ωB97M-V//ωB97X-D3(BJ) run on formation of RhH(CH₂CHCH₂)Br(CO)₂ from Rh(CH₂CHCH₂)(CO)₂ and HBr by gas-phase oxidative addition (remark: this method missed its lab check on activation energies) finished: activation enthalpy at 298 K (from separated reactants, singlet path) = 42.9 kJ/mol
ωB97M-V//ωB97X-D3(BJ) run on gas-phase abstraction W((CH3)3CN)2(N(CH3)2)2 + H → W((CH3)3CN)2(CH3NCH2)(N(CH3)2) + H2 (remark: this method missed its lab check on activation energies) finished: activation enthalpy at 298 K (from separated reactants, doublet path) = 13.0 kJ/mol
CCSD(T)//ωB97X-D3(BJ) run on gas-phase ligand-exchange reaction WO₂Cl₂ + SiH₂I₂ → WO₂ClI + SiH₂ClI (remark: not checked against measurements; its basis overbinds saddles with such heavy atoms, so the barrier is probably too low) finished: activation enthalpy at 298 K (from separated reactants, singlet path) = 86.1 kJ/mol
PW6B95-D3(BJ)//ωB97X-D3(BJ) run on abstraction SiHCl₃(g) + GeH₃(g) → SiHCl₂(g) + GeH₃Cl(g) (remark: the same calculation in ωB97M-V missed its lab check on activation energies) finished: activation enthalpy at 298 K (from separated reactants, doublet path) = 74.8 kJ/mol
CCSD(T)//ωB97X-D3(BJ) run on the gas-phase protolysis BI2CH3 + HI → BI3 + CH4 (remark: the same calculation in ωB97M-V missed its lab check on activation energies; its basis overbinds saddles with such heavy atoms, so the barrier is probably too low) finished: activation enthalpy at 298 K (from separated reactants, singlet path) = 109.5 kJ/mol
PW6B95-D3(BJ)//ωB97X-D3(BJ) run on reaction of WOF₄ with HBr to form WOBrF₃ and HF in the gas phase (remark: the same calculation in ωB97M-V missed its lab check on activation energies) finished: activation enthalpy at 298 K (from separated reactants, singlet path) = 46.6 kJ/mol
CCSD(T)//ωB97X-D3(BJ) run on the gas-phase protolysis TiCl4 + PH3 → Ti(PH2)Cl3 + HCl (remark: the same calculation in ωB97M-V missed its lab check on activation energies; its basis overbinds saddles with such heavy atoms, so the barrier is probably too low) finished: activation enthalpy at 298 K (from separated reactants, singlet path) = 157.3 kJ/mol
r2SCAN-D4//ωB97X-D3(BJ) run on gas-phase abstraction Rh(EtCp)(chd) + CH3 → Rh(cyclo[C(CH2CH2)CHCHCHCH])(chd) + CH4, chd: 1,3-cyclohexadiene (remark: the same calculation in ωB97M-V missed its lab check on activation energies) finished: activation enthalpy at 298 K (from separated reactants, doublet path) = 40.2 kJ/mol
PBE0-D3(BJ)//ωB97X-D3(BJ) run on formation of RhH(C₂H₅)I(CO)₃ from RhH(CO)₃ and CH₃CH₂I by gas-phase oxidative addition (remark: the same calculation in ωB97M-V missed its lab check on activation energies; backside and radical paths weren't searched) finished: activation enthalpy at 298 K (from separated reactants, singlet path) = 107.6 kJ/mol
PBE0-D3(BJ)//ωB97X-D3(BJ) run on reaction of BCl₂I with HI to form BClI₂ and HCl in the gas phase (remark: the same calculation in ωB97M-V missed its lab check on activation energies) finished: activation enthalpy at 298 K (from separated reactants, singlet path) = 81.7 kJ/mol
PW6B95-D3(BJ)//ωB97X-D3(BJ) run on the gas-phase reaction CoCp(CO)2 + Si(OH)(OSiH3)3 → Co(OH)(CO)2 + Si(OSiH3)3(cyclo[CHCHCHCHCH]), second reactant: a molecular model of a lone silanol; surface modeled: silica (remark: not checked against measurements; another of the model's groups binds in the highest saddle, which may lie too low) finished: activation enthalpy at 298 K (from separated reactants, singlet path) = 243.8 kJ/mol
r2SCAN-D4//ωB97X-D3(BJ) run on the gas-phase abstraction RuF5 + CH3 → RuF4 + CH3F (remark: the same calculation in ωB97M-V missed its lab check on activation energies) finished: activation enthalpy at 298 K (from separated reactants, quintet path) = -20.5 kJ/mol